Computed values

crystal & case & method & E_vac − E_CBM [eV] \\
\hline
SnSSe & 2D slab & HSE03 & 5.0 \\